First-principles data

| Compound | Space group | System | Theory | Result |
|---|---|---|---|---|
| Al3Sc4N7 | R-3m | (0001) biaxial strain, ε = -1.5% | LAK | calculated direct band gap 2.165 eV |
| antifluorite lithium sulphide | - | (001) biaxial strain, ε = +2% | AM05 | energy difference ΔE with respect to the unstrained lattice 3.475 meV/atom; average of the two in-plane principal stresses (tension taken as positive) 1.766 GPa |
| HfZrTi2O8 | C222 | +3% biaxial strain in the (001) plane | PET-MAD-S 1.6 (machine-learned potential) | average volume per atom 13.1 A^3/atom |
| ordered Mg0.5Cd0.25Zn0.25O | Pm | (001) biaxial strain, ε = -0.8% | AM05 | reciprocal of the direction-averaged inverse hole effective mass 0.850 m_e; energy difference ΔE with respect to the unstrained lattice 0.724 meV/atom; average of the two in-plane principal stresses (tension taken as positive) -1.115 GPa |